Calculated properties

vdW-DF-cx run on TiHfAu (P3̄m1), cell parameters taken from TiNbAu finished: mean density of states in a window of roughly ±0.2 eV centred on EF = 1.078 states/eV per atom
HSEsol run on ordered Mg₀.₆Zn₀.₂Cd₀.₂ (Imm2), pressure: 0.5 GPa finished: mean density of states in a window of roughly ±0.2 eV centred on EF = 0.258 states/eV per atom
DFT-HSE06 run on LaTi₂SnC (P4/mmm) (remark: doubtful: the cells may be in different spin or electronic states, so their differences needn't come from the stated change) finished: mean density of states in a window of roughly ±0.2 eV centred on EF = 0.366 states/eV per atom
DFT-PBEsol run on CoNi₂Cu (P4/mmm), cell parameters taken from CoPt₂Cu finished: mean density of states in a window of roughly ±0.2 eV centred on EF = 1.046 states/eV per atom, mean Fermi velocity ⟨vF⟩ = 2.837 10⁵ m/s, spin polarization near the Fermi level = -64.99 %, highest spin moment of any atom = 1.921 μ_B